DFT results

PBE predicts that orthorhombic AuPSn$_2$O$_6$ in Pmm2 has a V/N of 13 Å^3/atom.